F on O's site in amorphous InGaZnO4 (cooled at 270 K/ps), at an O site originally bonded to Ga at 1.80 Å, In at 2.16 Å, In at 2.17 Å / r²SCAN (remark: a learned potential made the glass; not checked against measurements; one site in one model; one of its charges may have a lower form; includes a lasting rearrangement of the glass; in a larger cell the conduction band may take its electrons) / transition level below conduction band (+1/-1) -0.62 eV
interstitial oxygen in amorphous indium gallium zinc oxide (In:Ga:Zn = 5:1:3), at a site where it rests at charge 0 as a peroxide ion, with O bonded to Zn at 1.97 Å, In at 2.35 Å, and O bonded to In at 2.11 Å, In at 2.16 Å / HSE (remark: a learned potential made the glass; not checked against measurements, and a related check on crystals missed; the RPA puts such levels lower in energy; one site in one model) / transition level below conduction band (0/-2) 0.70 eV